formula & space group & system & theory & remark & result & measured \\
\hline
CoCu3Ni4 & #123 & - & SevenNet-l3i5 (machine-learned potential) & - & volume 11.1 Å³ per atom & - \\
ReTe2 & P-6m2 & - & r²SCAN+rVV10 & - & density 8.878 g/cm³; mean distance to the nearest neighbour 2.690 Å; lattice constant a 3.688 Å; lattice constant c 21.02 Å; mean distance from the Re site to its 6 nearest neighbours 2.690 Å & ReTe2 (orthorhombic, Pbca): density = 9.712 g/cm³ (X-ray density) \\
Cs4Pb4I3Cl9 & #6 & +2% (100) biaxial strain & PBEsol & - & volume 36.5 Å³ per atom & - \\
RbCaLuF6 & #174 & - & PBEsol & - & density 5.703 g/cm³; mean distance to the nearest neighbour 2.333 Å; lattice constant a 6.373 Å; lattice constant c 3.431 Å; mean distance from the Rb site to its 6 nearest neighbours 2.745 Å & - \\
RuIn3 & #136 & - & B3PW91 & - & calculated smallest direct gap 1.530 eV & - \\
Ca2TaCo4Si3 & #115 & - & optB86b-vdW & doubtful: it includes the strain energy of another functional's geometry & energy of formation -0.49 eV per atom & - \\
HfIr5Al4 & #123 & uniaxial strain ε = +0.75% along [001] & r2SCAN & - & mean transverse strain -0.226 % & - \\
inverse perovskite Sc3InN & - & uniaxial strain ε = +1.5% along [001] & AM05 & - & density of states within about 0.2 eV of the Fermi level 0.494 states/eV per atom & - \\
As2SSe2 & #166 & under an applied pressure of 8 GPa & r²SCAN+D3(BJ) & - & volume 19.3 Å³ per atom & - \\
Au3InSn2 & P4mm & - & rev-vdW-DF2 & - & volume 22.0 Å³ per atom & - \\
H4Hg2N2BrCl & Pmm2 & - & HSE06+BSE & - & binding energy of the lowest direct exciton 0.471 eV; refractive index at 589 nm with excitons 2.109 & - \\
Ca2FeRu3Si2P2 & #8 & - & PET-OMat-S (machine-learned potential) & - & bulk modulus 112 GPa & - \\
K4TlInCl6 & #12 & +1.5% (010) biaxial strain & PET-OMAD-S (machine-learned potential) & - & volume 31.2 Å³ per atom & - \\
K2TeI2Br2 & Pmmn & - & PET-OMAD-S (machine-learned potential) & - & transverse speed of sound in a polycrystal 1.282 km/s; elastic Debye temperature 126.0 K & - \\
CuAl3As2Te2 & #115 & - & LDA & - & mean electron mass 0.37 electron masses & - \\
SrZn4Ge3 & #123 & - & PBEsol & - & energy of formation -0.22 eV per atom & - \\
Cu5Co3Ni6 & #8 & - & PBEsol & - & density 9.374 g/cm³; mean distance to the nearest neighbour 2.429 Å; lattice constant a 20.58 Å; lattice constant b 2.465 Å; lattice constant c 5.936 Å; β of the conventional cell 95.01 ° & - \\
Fr2AgF6 & #225 & - & rSCAN & - & calculated band gap 0.00 eV & - \\
Mo4Mn5CrCo2 & #12 & - & PBEsol & - & energy of formation -0.09 eV per atom & - \\
MgPb3Se2Te2 & Cmmm & - & HSE06 & - & calculated band gap 0.73 eV & - \\
Sn3Ge3SeS3Te2 & #1 & - & PBEsol & - & lattice constant a 4.065 Å; lattice constant b 8.207 Å; lattice constant c 9.142 Å; density 5.726 g/cm³; mean distance to the nearest neighbour 2.673 Å & - \\
NaBaLaBr6 & #143 & - & PBEsol & - & bulk modulus 31 GPa & - \\
MgGeAs2 & I-42d & - & r2SCAN & - & calculated smallest direct gap 1.194 eV & - \\
Cs2RuCl5Br & #107 & - & PBEsol+DMFT & - & largest lasting moment of a d shell in the paramagnet 1.758 μB; largest instantaneous moment of a d shell 2.140 μB & - \\
UPtSb & P63/mmc & - & PBEsol & - & bulk modulus 147 GPa & - \\
Mg4RhPd2Ag & R-3m & +3% biaxial strain in the (0001) plane & PBEsol & - & density of states within about 0.2 eV of the Fermi level 0.433 states/eV per atom; energy relative to the unstrained cell 17.95 meV/atom; mean in-plane stress, positive in tension 5.813 GPa & - \\
In4Te2SeS & #160 & - & B3PW91 & - & calculated band gap 1.22 eV & - \\
Mg4IrPdIn2 & #187 & - & MACE-MPA-0 (machine-learned potential) & - & elastic constant C44 24.07 GPa; Poisson's ratio (Hill average) 0.340; longitudinal speed of sound in a polycrystal 4.041 km/s; transverse speed of sound in a polycrystal 1.988 km/s; elastic Debye temperature 244.5 K & - \\
ScSbIn2O6 & #146 & - & MACE-MPA-0 (machine-learned potential) & - & energy of formation -2.05 eV per atom & - \\
TiMoTaC3 & #156 & - & HSE06 & - & density of states within about 0.2 eV of the Fermi level 0.255 states/eV per atom & - \\
GeSc2HfO6 & #187 & - & PBEsol & - & density of states within about 0.2 eV of the Fermi level 0.187 states/eV per atom & - \\
Ag2MnWO6 & #146 & - & PBEsol & - & net moment 0.30 μB per atom & - \\